{"compound": "BaTiF6", "space_group": "R-3m", "system": "(11-20) surface, 11.1 Å film", "method": "PET-MAD-S 1.6 (machine-learned potential)", "surface energy [J/m²]": 0.3}
{"compound": "InGeGaTe3", "space_group": "P3m1", "method": "GGA-PBEsol", "density of states within about 0.4 eV of the Fermi level [states/eV per atom]": 0.382}
{"compound": "K2HOBr", "space_group": "P2_1/m, No. 11", "system": "(100)-oriented surface, 12.6 Å thick layer", "method": "HISS+SOC", "electron affinity [eV]": 0.7}
{"compound": "Ta5Te2", "system": "Nb substituting for Ta (next to 13 Ta and 1 Te) in a sheet, 1 in 20", "method": "GGA-PBEsol", "density of states within about 0.4 eV of the Fermi level [states/eV per atom]": 0.716}
{"compound": "lead tin sulfide PbSn4S5", "space_group": "I4, No. 79", "system": "neutral Sn on the S site (Sn_{S}) (next to 1 Pb and 5 Sn), 30-atom cell, μi = μi(pure element)", "method": "optB88-vdW", "remark": "doubtful: it includes the strain energy of another functional's geometry", "formation energy [eV]": 2.8}
{"compound": "Sc-Ti-Ni-Pd compound Sc3TiNi3Pd", "space_group": "C2/c, No. 15", "method": "PET-OMat-S (machine-learned potential)", "transverse speed of sound in a polycrystal [km/s]": 2.437, "elastic Debye temperature [K]": 324.6}
{"compound": "Si4SeS3", "space_group": "P1, No. 1", "method": "r2SCAN+rVV10", "density [g/cm³]": 2.629, "mean distance to the nearest neighbour [Å]": 2.172, "lattice constant a [Å]": 5.176, "lattice constant b [Å]": 5.176, "lattice constant c [Å]": 7.068, "mean distance from Se to its 2 nearest neighbours [Å]": 2.286}
{"compound": "Rh-Sn compound Rh5Sn", "space_group": "Cmmm, No. 65", "system": "(010)-oriented surface, 11.6 Å thick layer", "method": "SevenNet-l3i5 (machine-learned potential)", "surface energy [J/m²]": 2.2}